Computed values

At the PET-OMat-S (machine-learned potential) level, In1 Ru2 Y3 (P4/mmm) shows a bulk modulus K of 83 GPa.
According to DFT-PBEsol, Ba1 Cd1 Pd1 Sc1 (R3m) has a bulk modulus K of 38 GPa.
At the DFT-PBEsol level, Al2AsSb (Pmm2) shows a bulk modulus K of 61 GPa.
At the PET-OMat-S (machine-learned potential) level, Al5 As1 Nb3 (C2) shows a bulk modulus K of 122 GPa.
According to rev-vdW-DF2, Sb2S2Te (R3m) has a bulk modulus K of 38 GPa.
At the DFT-PBEsol level, Pd4 Sn1 (Cmmm) shows a bulk modulus K of 157 GPa.
At the PET-MAD-S 1.6 (machine-learned potential) level, InGa2Al2Sb5 (I-4m2) shows a bulk modulus K of 48 GPa.
According to DFT-HSE06, ordered FeSi0.75Ge0.25 (Im-3m) has a bulk modulus K of 260 GPa.
According to PET-OMat-S (machine-learned potential), Nb1 Ni2 (Immm) has a bulk modulus K of 186 GPa.
According to SevenNet-0 (machine-learned potential), Ge3 O2 Se4 (P1) has a bulk modulus K of 24 GPa.
At the DFT-PBEsol level, Al3 In3 P2 Sb4 (P3m1) shows a bulk modulus K of 54 GPa.
At the PET-OMAD-S (machine-learned potential) level, Cu2 Ge1 Sc2 Sn1 (P3m1) shows a bulk modulus K of 98 GPa.
At the SevenNet-l3i5 (machine-learned potential) level, La2Rh4CuNiB2 (I4/mmm) shows a bulk modulus K of 144 GPa.
At the SOGGA level, Ag2HgSiS3Se (Cm) shows a bulk modulus K of 51 GPa.
According to PET-OMAD-S (machine-learned potential), Ga1 Sn1 Ti4 (C2/m) has a bulk modulus K of 116 GPa.
According to DFT-r2SCAN, Au1 Cs1 F5 (C2/m) has a bulk modulus K of 21 GPa.
At the optPBE-vdW level, Ca1 In2 Mg1 (Fm-3m) shows a bulk modulus K of 36 GPa.
At the DFT-HSE06 level, LuOs2Al2B (P4/mmm) shows a bulk modulus K of 176 GPa.
According to DFT-PBEsol, Ga1 In3 Mg2 O8 (R-3m) has a bulk modulus K of 146 GPa.
At the SevenNet-l3i5 (machine-learned potential) level, Fe2 Mo1 N1 Sc1 (P4/mmm) (remark: not the ground state) shows a bulk modulus K of 174 GPa.
According to DFT-PBEsol, Al1 Hf1 Mg1 N4 Sc1 (P2/m) has a bulk modulus K of 215 GPa.
According to EAM (force field), Ti2MoCu (P4/mmm) (remark: doubtful: it relaxed to a cell whose proportions differ from the given one's by over 8%) has a bulk modulus K of 134 GPa.
At the MACE-MPA-0 (machine-learned potential) level, Be4 O1 Te3 (P-43m) shows a bulk modulus K of 89 GPa.
At the DFT-r2SCAN level, Mn2WSi (Ama2) shows a bulk modulus K of 282 GPa.
According to MACE-MPA-0 (machine-learned potential), LaPt2Al2 (P4/mmm) has a bulk modulus K of 114 GPa.
At the PET-OMat-S+D3(BJ) (machine-learned potential) level, Cu2 Mn1 Se2 Si1 Te2 (Fmm2) shows a bulk modulus K of 62 GPa.
According to DFT-PBEsol, Ca1 Mg2 Se3 (Immm) has a bulk modulus K of 59 GPa.
At the rVV10 level, Cd2 N2 S3 Se3 (P1) shows a bulk modulus K of 40 GPa.
At the PET-OMat-S (machine-learned potential) level, Al1 Ga3 N3 Sb1 (R3m) (remark: doubtful: the cell is unstable against strain in DFT) shows a bulk modulus K of 89 GPa.
At the DFT-PBEsol level, Ir1 N2 Sn1 Sr2 (Pmmm) shows a bulk modulus K of 87 GPa.
At the DFT-r2SCAN level, Cd5 Pt1 (Cmmm) shows a bulk modulus K of 85 GPa.
According to DFT-PBEsol, As1 Bi1 La6 O12 (R-3) has a bulk modulus K of 120 GPa.